In2S3 [R-3c], (0001) surface, 8.8 Å film / rSCAN / IP 7.27 eV
(100) In₅PAs₄ surface [I-4m2, tetragonal], 6.4 Å thick / DFT-r2SCAN / IP 5.16 eV